{"formula": "single Ni adatom on the Re(0001) surface", "xc": "RPBE", "remark": "the same calculation in r2SCAN+rVV10 missed its lab check on metal adatoms", "atomic adsorption energy with respect to the isolated atom (negative means binding) [eV]": -3.841}